First-principles data

Within PBEsol, hexagonal ScMnPb [P-62m, No. 189] is found to have a net spin moment of 0.82 μ_B/atom.
The (010) surface of PbCuF4 [C2/m] (8.6 Å film) was studied in r²SCAN, where its net spin moment equals 0.17 μ_B/atom.
Within PBEsol+SOC, a (100)-oriented surface of tetragonal PuMn2Si2 [I4/mmm, No. 139] (film thickness 5.7 Å) (remark: doubtful: the run may have ended in a false, metastable or unconverged electronic or spin state) is found to have a net spin moment of 1.48 μ_B/atom.
monoclinic Mn2Ag2AsS6 [C2/m, No. 12] was studied in LDA (remark: not the ground state), where its net spin moment equals 0.40 μ_B/atom.
Hf3ZrMn2GaSb2 [Amm2] was studied in r²SCAN (remark: not the ground state), where its net spin moment equals 0.74 μ_B/atom.
Within PBEsol, the (110) surface of IrCoPtAl [P4mm] (5.9 Å film) is found to have a net spin moment of 0.57 μ_B/atom.
Within LDA, rhombohedral Fe3Co2Ni2 [R3m, No. 160] is found to have a net spin moment of 1.69 μ_B/atom.
tetragonal ZrCo2P2 [I4/mmm, No. 139] was studied in HSE06, where its net spin moment equals 0.31 μ_B/atom.
A film, in (110) orientation, of InMnI3 (thickness t ≈ 8 Å (ordered-cell indices), Br substitution at the outermost I sites) was studied in PBEsol, where its net spin moment equals 1.00 μ_B/atom.
An ultrathin sheet of orthorhombic GdTe3 [Cmcm, No. 63] (layer count 1) was studied in rVV10, where its net spin moment equals 1.75 μ_B/atom.
monoclinic Ni4Au2CuAg2 [C2/m, No. 12] was studied in r²SCAN, where its net spin moment equals 0.20 μ_B/atom.
Within r²SCAN, a film, in (10-10) orientation, of FePt2 (~13 Å thick) is found to have a net spin moment of 1.37 μ_B/atom.